## Ca2Lu2O5 (R-3m)
r2SCAN+U ΔSCF, scaled to measurement results
absorption energy E_abs of the lowest Eu²⁺ 4f→5d transition: 2.08 eV
E_em(Eu²⁺, 5d→4f): 1.54 eV

## FeRhO3 (P63/mmc, No. 194)
PBE+U results
magnetic moment per atom: 0.0 μB/atom

## Ta4CoBe (P4/mcc, No. 124)
r2SCAN meta-GGA results
shear elastic modulus: 97 GPa
E-modulus: 252 GPa

## LiMnPO4 (Pc), element: Li
r2SCAN+U results
average binding energy of the Li atoms: 4.19 eV/atom
average voltage for complete lithium deintercalation: 4.19 V
ΔV/V_0 on Li insertion (V_0 = volume of the Li-free host): 15.2 %
ΔE vs. competing phases (all Li extracted): 105 meV/atom
energy above hull after full Li removal: 105 meV/atom

## LuO (Fm-3m, No. 225)
HSE06 hybrid DFT results
density: 12.23 g/cc

## MgMnO2 (R-3m, No. 166), double counting: following, kelvin: 600
PBEsol+DMFT at 600 K, paramagnetic results
paramagnetic bandgap E_g calculated with DMFT: 3.9 eV
maximum persistent local magnetic moment along one axis in the paramagnetic state (DMFT): 4.8 μB
largest equal-time local moment ⟨m_z²⟩^(1/2) from dynamical mean-field theory (DMFT): 4.86 μB

## (SOCl2)2(Cl2) (P21/c, No. 14)
r2SCAN+D4 results
magnetic moment per atom: 0.0 μB/atom

## NdMnReO6 (Pc, No. 7)
r2SCAN+U results
E_form: -2.4 eV/atom

## Mg4S9 (P1, No. 1)
r2SCAN meta-GGA results
magnetic moment per atom: 0.0 μB/atom

## LiCl·6H2O (P-4, No. 81)
r2SCAN+D3 results
E_form: -1.1 eV/atom

## CsNiO2 (I4/mcm, No. 140)
r2SCAN meta-GGA results
remark: the magnetic order is undecided
magnetic moment per atom: 0.5 μB/atom

## Mn2BeB2 (Cmcm, No. 63)
r2SCAN meta-GGA results
E_form: -0.2 eV/atom

## CaAl2O4 (P21/m, No. 11)
r2SCAN meta-GGA results
magnetic moment per atom: 0.0 μB/atom

## ScMg2Si2 (P4/mbm, No. 127)
DFT (PBE) results
E_form: -0.2 eV/atom

## SrPdIn2 (Cmcm, No. 63)
DFT (PBE) results
E_form: -0.6 eV/atom

## Ba4Bi2O (I4mm, No. 107)
PBEsol, quasi-harmonic to first order results
orientationally averaged linear TEC α at T = 300 K (GGA-PBEsol): 14.2 ppm/K
average α_L (PBEsol, 300–1000 K): 14.4 ppm/K
PBEsol Grüneisen parameter γ at 300 K: 1.23
PBEsol thermal pressure coefficient at 300 K: 1.37 MPa/K